Calculated properties

compound  case  functional  d(Ir-C) for the reacting bond of reactant 1 [Å]  Ir–C Mayer bond order in the first reactant (reacting bond)  first reactant's Hirshfeld charge on iridium [e]  H–I interatomic distance for the bond undergoing reaction in the second reactant [Å]  MBO of the reacting H–I bond in reactant 2
gas-phase protolysis Ir(EtCp)(CO)2 + HI → IrI(CO)2 + EtCpH  EtCpH: 1-ethylcyclopentadiene  ωB97X-D3(BJ)  2.23  1.79  0.04  1.61  0.99